GGA-PBE run on ordered Mg0.25Zn0.25Cd0.5F2 [#71] (remark: doubtful: it includes the strain energy of another functional's geometry) finished: ΔH_mix relative to MgCdF4 (Cmmm) and ZnCdF4 (Cmmm) = 0.743 meV atom⁻¹